At the r²SCAN level, a Zn atom (bonded to 5 O at 1.96 to 2.42 Å) in amorphous gallium zinc oxide with an atomic Ga:Zn ratio of 1:2 (non-defective cell, melt-quench realization 7) (remark: such values missed their lab check; a learned potential made the glass) shows a quadrupole coupling C_Q of ⁶⁷Zn of -13.9 MHz and a field-gradient asymmetry η of 0.80.
According to ωB97M-V//r²SCAN+rVV10, the ligand transfer F* + BCl3 → Cl* + BFCl2, which hands Cl to a top Ga atom (originally bonded to 5 F; already with 2 Cl in place of as many F) on GaF3(01-12) at its fivefold site (2.01 nm² cell) (remark: not checked against measurements) has an adsorption energy before reaction (negative if bound) of -1.21 eV.
At the HISS level, C replacing O, plus added F, near the interface of an amorphous HfO2 layer on amorphous InGaZnO4 (0.9 angstroms inside the InGaZnO4 (amorphous) from interface 1) (remark: one site in one model; one charge is only metastable; includes a wider rearrangement of the stack; the same calculation in HSE06 missed its lab check) shows a transition level above valence band of amorphous InGaZnO4 (+1/0) of 5.55 eV and a transition level above valence band of amorphous InGaZnO4 (+1/-1) of 4.79 eV.
At the r²SCAN level, an O atom (bonded to 4 In at 2.10 to 2.59 Å) in amorphous indium gallium oxide with an atomic In:Ga ratio of 1:1 (non-defective cell, melt-quench realization 5) (remark: such values missed their lab check; a learned potential made the glass) shows a quadrupole coupling C_Q of ¹⁷O of 4.54 MHz and a field-gradient asymmetry η of 0.49.
At the LAK ΔSCF on r²SCAN geometries level, an In atom (with a share of the trapped electrons; neighbours O at 2.11, 2.12, 2.17 and 2.17 Å; nearest metal In at 2.94 Å; 1.87 Å from the defect) at an O vacancy (charge 0; the missing O was bonded to 2 In and 1 Ga; nearest metals In at 1.3 Å, In at 1.9 Å, Ga at 2.6 Å, Zn at 3.1 Å and In at 3.9 Å) in a-InGaZnO (In:Ga:Zn = 4:1:1) (remark: not checked against measurements; a learned potential made the glass) shows a core-level In 3d binding-energy shift (relative to its element's mean in the defect-free film) of -0.46 eV.
According to r²SCAN+rVV10, the etch step *Ir + *OH + HBr(g) → *Ir-Br + H2O(g) (HBr turning OH into H2O; once the site has reacted with 1 HBr) on Ir(111), with a quarter layer of O in fcc hollows (2×2) (A = 1.02 nm² per surface cell) (remark: not checked against measurements; a higher saddle may lie on the way; no saddle was found; the barrier from the intact adsorbed state is unknown; the reference surface relaxed to a lower form; the saddle covers only a later part of the step) has an activation barrier (from the start of the path) of 0.00 eV.
At the PBEsol ΔSCF on r²SCAN+rVV10 geometries level, an O atom (in C3HCoNO4; bonded to N, and to Si of the surface) of reacted Co(CO)3(NO) (turned into C3HCoNO4 (with H from the slab, on Si)) on OH/H-terminated Si(100)-(2×1) (one of each per dimer, all OH on the same side of the dimer row) (surface coverage 0.85 nm⁻²) (remark: not checked against measurements; the surface is metastable, as it has a lower form; other products may be lower; less sure, as electrons probably drifted into a level that the hole pulls down) shows a core-level O 1s binding-energy shift (relative to O bonded to N in gaseous Co(CO)3(NO)) of -3.85 eV.
According to transition-state theory on ωB97M-V//r²SCAN+rVV10, the reaction O-SbI2* + H2O → O-SbI(OH)* + HI (co-reactant's ligand exchange; following O-H* + SbI3 → O-SbI2* + HI; the grafted Sb is bonded to one O of the surface) on SiO2(101) surface (α-cristobalite) bearing 4.9 OH/nm² as single silanols (lateral cell area of 1.63 nm²) (remark: r2SCAN+rVV10 missed its lab check on barriers; a lower path may exist; the products lie above the transition state) has a log10 of the rate constant of crossing the barrier in s⁻¹ (from the adsorbed state, 300 °C) of 2.1 and a log10 of the rate constant of crossing the barrier in s⁻¹ (from the adsorbed state, 400 °C) of 3.5.
According to optB88-vdW//rev-vdW-DF2, the reaction Ti(CH3)2(Cp)* → Ti(CH3)2* + (Cp)* on Si-terminated TiSi(210) (axes b < c < a) (remark: the same calculation in rev-vdW-DF2 missed its lab check; DFT didn't follow the whole path) has an activation barrier from the adsorbed reactant of 1.20 eV.
At the r²SCAN ΔSCF level, a Ga atom (neighbours O at 1.85, 1.86, 1.93 and 1.94 Å; H at 1.87 Å; nearest metal Zn at 2.86 Å; 1.87 Å from the defect) at interstitial H (charge -1; as H on metal; nearest metals Ga at 1.9 Å, In at 1.9 Å, Ga at 3.0 Å, Ga at 3.2 Å and Ga at 3.3 Å) in a-InGaZnO (In:Ga:Zn = 2:3:1) (remark: not checked against measurements; a learned potential made the glass; usually not the lowest form at this charge; without the cell's charged background, about 0.2 eV higher per unit of positive charge) shows a core-level Ga 2p binding-energy shift (relative to its element's mean in the defect-free film) of -0.07 eV.
At the r²SCAN level, an O atom (of a hydroxyl; neighbours Ga at 1.94 Å (which has 5 O), In at 2.31 Å (4 O), In at 2.52 Å (6 O); H at 0.992 Å; 0.99 Å from the defect) at interstitial H (charge -1; as a hydroxyl; nearest metals Ga at 2.5 Å, In at 2.7 Å, In at 2.9 Å, In at 2.9 Å and In at 2.9 Å) in a-InGaZnO (In:Ga:Zn = 10:1:1) (remark: such values missed their lab check; a learned potential made the glass; metals trap two of the electrons, and in HSE06 such forms are almost never as stable as charge +1) shows a quadrupole coupling C_Q of ¹⁷O of -4.86 MHz and a field-gradient asymmetry η of 0.67.
At the ωB97M-V/C-PCM//B3LYP-D4 level, the aqueous oxidation of the Ge-Ge bond of GeH(GeH3)(OH)-GeH3 (a cluster model of germanium) by H2O2 with HF (3 further explicit waters, etchant at 1 mol/L, its parts already together, multistep oxidation) (remark: this method missed its lab check; ωB97M-V's barriers for Ge and SiGe are far above those from measured etch rates) shows a Gibbs energy barrier at 25 °C (largest rise from the reactants or any minimum reached first) of 135.0 kJ/mol and a log10 of the Eyring rate per bond in s⁻¹ (25 °C, 1 mol/L of preassociated etchant) of -10.9.
At the r²SCAN+rVV10 level, the reaction CCTBA → CO* + C11H10Co2O5* (dissociative adsorption) on adsorbate-free Mo(110) (lateral cell area of 1.12 nm²) (remark: the saddle may be that of another motion) shows a Co-C distance at the transition state (a bond that the reaction breaks) of 2.91 Å and a lower bound on the transition state's imaginary frequency of 31 cm-1.
At the LC-ωPBE-D3(BJ)/SMD//B3LYP-D4 level, the SiH(OSiH3)2–OSiH3 + HF2⁻ reaction in water (Si–O cleavage, cluster model of HSQ) (extra explicit waters: 3, etchant: 1 M, mechanism: associative) (remark: this method missed its lab check; the change with temperature is unreliable) shows a log10 of the Eyring rate per bond in s⁻¹ (80 °C, 1 mol/L of etchant) of 3.0.
According to HSE06 on r²SCAN geometries, an extra Zr atom in hydrogenated amorphous silicon carbonitride (SiCN:H) with 39% H (charge +2, Fermi level at mid-gap, mean over cells' lowest sites) (remark: not checked against measurements; the glass is a bond-switching model) has a solution energy (against a free Zr atom) of -3.77 eV.
According to HSE06 on r²SCAN geometries, a Ga atom (neighbours O at 1.83, 1.94, 1.98 and 2.20 Å; H at 1.55 Å; nearest metal Ga at 3.00 Å; 1.55 Å from the defect) at interstitial H (charge -1; as H on metal; nearest metals Ga at 1.5 Å, Ga at 2.4 Å, Ga at 2.6 Å, Ga at 3.0 Å and Ga at 3.1 Å) in amorphous gallium zinc oxide with an atomic Ga:Zn ratio of 5:1 (remark: such values missed their lab check; a learned potential made the glass; usually not the lowest form at this charge) has a quadrupole coupling C_Q of ⁷¹Ga of -24.1 MHz and a field-gradient asymmetry η of 0.77.